Task: estimate the r2SCAN+rVV10 result for a surface O atom (bonded to 3 Hf, and to Al of the adsorbate; 1.1 Å below the adsorbate-free surface's top heavy atom) beside intact adsorbed AlMeCl2 on HfO2(-111) (monoclinic, hydroxylated, 2.3 terminal OH nm⁻² + 2.3 bridging OH nm⁻²) (coverage 0.76 per nm²) (remark: a bond of the surface opens).
Answer: minimum O–Hf bond length 2.20 Å, maximum O–Hf bond length 2.35 Å and distance from surface O to the bonded Al atom of the adsorbate 1.92 Å